DFT results

According to GGA-PBEsol, Mn₆Fe₅Ge (Cmmm) (remark: doubtful) has a maximum spin magnetic moment on a single atom of 2.006 Bohr magnetons.